Within PBEsol, a carbon-on-nitrogen substitution (CN) in δ′-Ti₂N (C doping level: 10%) is found to have a density of states within about 0.4 eV of the Fermi energy of 0.478 states/eV per atom.
Within r²SCAN, GaBSb₂ (P3m1) is found to have an a of 3.997 Å and a c of 13.41 Å.